First-principles data

| compound | space group | system | functional | remark | mean electron effective mass [m_e] |
|---|---|---|---|---|---|
| CaV₂O₆ | C2/m | -0.5% [010] uniaxial strain | r2SCAN | doubtful | 6.10 |
| NaBiS2 | Cm | - | PBEsol | - | 0.65 |
| Mg₅TeSe₄ | Immm | - | PBEsol | doubtful | 0.28 |
| Sn₂SSeTe₂ | P2 | - | PBEsol | - | 0.10 |